Computed values

formula & space group & system & functional & result \\
\hline
In2Li16S7 & No. 139 & wavelength: 633, thickness: 10 & r2SCAN, from the optical spectrum & Drude plasma energy ħω_p 3.20 eV \\
PbPdC4N4 & No. 13 & - & HSE & theoretical VBM–CBM gap 3.48 eV \\